At the r2SCAN+U+rVV10 level, TlSnVBr6 [P312] shows an n-type DOS effective mass of 6.9 m₀, a 300 K effective density of conduction-band states NC of 4.6e+20 cm^-3, a CB1–CB2 separation within the CBM spin channel of 2.19 eV, a hole effective mass of 11 m₀, an effective hole mass for density of states calculations of 12 m₀ and an effective density of states at the valence band edge at 300 K of 1e+21 cm^-3.
According to DFT (r2SCAN), KNaF2 [R-3m] has an n-type DOS effective mass of 0.55 m₀, a 300 K effective density of conduction-band states NC of 1e+19 cm^-3, an energy separation to the next conduction band of 2.84 eV, a hole effective mass of 7.0 m₀, an effective hole mass for density of states calculations of 8.3 m₀ and an effective density of states at the valence band edge at 300 K of 6e+20 cm^-3.
According to DFT (r2SCAN), K3TiO3(NH2) [P-1] has an n-type DOS effective mass of 0.56 m₀, a 300 K effective density of conduction-band states NC of 1.1e+19 cm^-3, an energy separation to the next conduction band of 0.78 eV, a hole effective mass of 44 m₀, an effective hole mass for density of states calculations of 27 m₀ and an effective density of states at the valence band edge at 300 K of 3.6e+21 cm^-3.
At the r2SCAN+U level, Co3Sn(PO4)4 [Pm] shows an n-type DOS effective mass of 11 m₀, a 300 K effective density of conduction-band states NC of 9.5e+20 cm^-3, a CB1–CB2 separation within the CBM spin channel of 0.00 eV, a hole effective mass of 8.5 m₀, an effective hole mass for density of states calculations of 5.0 m₀ and an effective density of states at the valence band edge at 300 K of 2.8e+20 cm^-3.
At the r2SCAN+rVV10 level, SmYGeI2 [P3m1] shows an n-type DOS effective mass of 1.1 m₀, a 300 K effective density of conduction-band states NC of 3e+19 cm^-3, an energy separation to the next conduction band of 2.47 eV, a hole effective mass of 0.98 m₀, an effective hole mass for density of states calculations of 2.0 m₀ and an effective density of states at the valence band edge at 300 K of 6.9e+19 cm^-3.
According to DFT (r2SCAN), Rb2PO3 [C2/m] has an n-type DOS effective mass of 0.93 m₀, a 300 K effective density of conduction-band states NC of 2.3e+19 cm^-3, an energy separation to the next conduction band of 1.31 eV, a hole effective mass of 4.1 m₀, an effective hole mass for density of states calculations of 9.1 m₀ and an effective density of states at the valence band edge at 300 K of 6.9e+20 cm^-3.
At the r2SCAN+rVV10 level, SrTbCuTe3 [Cmcm] shows an n-type DOS effective mass of 0.64 m₀, a 300 K effective density of conduction-band states NC of 1.3e+19 cm^-3, an energy separation to the next conduction band of 0.29 eV, a hole effective mass of 0.56 m₀, an effective hole mass for density of states calculations of 0.93 m₀ and an effective density of states at the valence band edge at 300 K of 2.3e+19 cm^-3.
According to DFT (r2SCAN), YAcPuO6 [P-31c] has an n-type DOS effective mass of 17 m₀, a 300 K effective density of conduction-band states NC of 1.7e+21 cm^-3, a CB1–CB2 separation within the CBM spin channel of 0.00 eV, an energy separation to the opposite-spin conduction band minimum of 0.62 eV, a hole effective mass of 9.9 m₀ and an effective hole mass for density of states calculations of 7.7 m₀.
At the r2SCAN+rVV10 level, Tl2OsCl4F2 [C2/m] shows an n-type DOS effective mass of 10 m₀, a 300 K effective density of conduction-band states NC of 8.4e+20 cm^-3, a CB1–CB2 separation within the CBM spin channel of 0.00 eV, a hole effective mass of 5.8 m₀, an effective hole mass for density of states calculations of 8.6 m₀ and an effective density of states at the valence band edge at 300 K of 6.4e+20 cm^-3.
At the DFT (r2SCAN) level, FeGeS [P21/c] shows an n-type DOS effective mass of 2.7 m₀, a 300 K effective density of conduction-band states NC of 1.1e+20 cm^-3, an energy separation to the next conduction band of 0.25 eV, a hole effective mass of 3.0 m₀, an effective hole mass for density of states calculations of 8.2 m₀ and an effective density of states at the valence band edge at 300 K of 5.9e+20 cm^-3.
At the r2SCAN+rVV10 level, BaAgAsS3 [C2/m] shows an n-type DOS effective mass of 0.65 m₀, a 300 K effective density of conduction-band states NC of 1.3e+19 cm^-3, an energy separation to the next conduction band of 0.35 eV, a hole effective mass of 1.3 m₀, an effective hole mass for density of states calculations of 2.5 m₀ and an effective density of states at the valence band edge at 300 K of 1e+20 cm^-3.
According to r2SCAN+rVV10, KLiZn2Cl6 [C2/c] has an n-type DOS effective mass of 0.53 m₀, a 300 K effective density of conduction-band states NC of 9.7e+18 cm^-3, an energy separation to the next conduction band of 0.70 eV, a hole effective mass of 7.5 m₀, an effective hole mass for density of states calculations of 6.7 m₀ and an effective density of states at the valence band edge at 300 K of 4.3e+20 cm^-3.
At the DFT (r2SCAN) level, BiRhTeO6 [P-31c] shows an n-type DOS effective mass of 1.9 m₀, a 300 K effective density of conduction-band states NC of 6.6e+19 cm^-3, an energy separation to the next conduction band of 0.69 eV, a hole effective mass of 2.0 m₀, an effective hole mass for density of states calculations of 3.3 m₀ and an effective density of states at the valence band edge at 300 K of 1.5e+20 cm^-3.
According to r2SCAN+rVV10, PbIn2Br4 [C2/m] has an n-type DOS effective mass of 0.25 m₀, a 300 K effective density of conduction-band states NC of 3.2e+18 cm^-3, an energy separation to the next conduction band of 1.41 eV, a hole effective mass of 0.31 m₀, an effective hole mass for density of states calculations of 0.32 m₀ and an effective density of states at the valence band edge at 300 K of 4.5e+18 cm^-3.
According to r2SCAN+rVV10, C13H8Cl4N2 [P-1] has an n-type DOS effective mass of 4.5 m₀, a 300 K effective density of conduction-band states NC of 2.4e+20 cm^-3, an energy separation to the next conduction band of 0.08 eV, a hole effective mass of 4.1 m₀, an effective hole mass for density of states calculations of 4.6 m₀ and an effective density of states at the valence band edge at 300 K of 2.5e+20 cm^-3.
At the r2SCAN+rVV10 level, Li2Hf(BO3)2 [P-3] shows an n-type DOS effective mass of 3.9 m₀, a 300 K effective density of conduction-band states NC of 1.9e+20 cm^-3, an energy separation to the next conduction band of 0.45 eV, a hole effective mass of 3.4 m₀, an effective hole mass for density of states calculations of 13 m₀ and an effective density of states at the valence band edge at 300 K of 1.1e+21 cm^-3.
At the DFT (r2SCAN) level, LaZrSbO6 [P312] shows an n-type DOS effective mass of 0.62 m₀, a 300 K effective density of conduction-band states NC of 1.2e+19 cm^-3, an energy separation to the next conduction band of 1.63 eV, a hole effective mass of 6.8 m₀, an effective hole mass for density of states calculations of 16 m₀ and an effective density of states at the valence band edge at 300 K of 1.6e+21 cm^-3.
According to r2SCAN+U, TlPbCeCl6 [P-31c] has an n-type DOS effective mass of 34 m₀, a 300 K effective density of conduction-band states NC of 4.9e+21 cm^-3, a CB1–CB2 separation within the CBM spin channel of 0.00 eV, an energy separation to the opposite-spin conduction band minimum of 0.82 eV, an effective hole mass for density of states calculations of 24 m₀ and an effective density of states at the valence band edge at 300 K of 3e+21 cm^-3.
At the r2SCAN+rVV10 level, C4H7GaO8 [Ibam] shows an n-type DOS effective mass of 5.5 m₀, a 300 K effective density of conduction-band states NC of 3.2e+20 cm^-3, an energy separation to the next conduction band of 0.01 eV, a hole effective mass of 4.7 m₀, an effective hole mass for density of states calculations of 4.1 m₀ and an effective density of states at the valence band edge at 300 K of 2.1e+20 cm^-3.
At the r2SCAN+rVV10 level, KLiCdSe2 [P3m1] shows an n-type DOS effective mass of 0.20 m₀, a 300 K effective density of conduction-band states NC of 2.2e+18 cm^-3, an energy separation to the next conduction band of 2.68 eV, a hole effective mass of 1.3 m₀, an effective hole mass for density of states calculations of 2.4 m₀ and an effective density of states at the valence band edge at 300 K of 9.1e+19 cm^-3.
According to r2SCAN+rVV10, C5H9NO6S [P-1] has an n-type DOS effective mass of 6.2 m₀, a 300 K effective density of conduction-band states NC of 3.9e+20 cm^-3, an energy separation to the next conduction band of 0.28 eV, a hole effective mass of 9.7 m₀, an effective hole mass for density of states calculations of 6.8 m₀ and an effective density of states at the valence band edge at 300 K of 4.5e+20 cm^-3.
At the r2SCAN+rVV10 level, Cs2KTl3Br6 [C2/m] shows an n-type DOS effective mass of 1.3 m₀, a 300 K effective density of conduction-band states NC of 3.6e+19 cm^-3, an energy separation to the next conduction band of 0.18 eV, a hole effective mass of 2.0 m₀, an effective hole mass for density of states calculations of 3.8 m₀ and an effective density of states at the valence band edge at 300 K of 1.8e+20 cm^-3.
According to r2SCAN+U, NiScGaO4 [Imma] has an n-type DOS effective mass of 0.46 m₀, a 300 K effective density of conduction-band states NC of 7.9e+18 cm^-3, a CB1–CB2 separation within the CBM spin channel of 0.60 eV, a hole effective mass of 2.0 m₀, an effective hole mass for density of states calculations of 4.6 m₀ and an effective density of states at the valence band edge at 300 K of 2.4e+20 cm^-3.
At the DFT (r2SCAN) level, Na2Mg(CO3)2 [R-3] shows an n-type DOS effective mass of 1.3 m₀, a 300 K effective density of conduction-band states NC of 3.6e+19 cm^-3, an energy separation to the next conduction band of 0.82 eV, a hole effective mass of 25 m₀, an effective hole mass for density of states calculations of 25 m₀ and an effective density of states at the valence band edge at 300 K of 3.1e+21 cm^-3.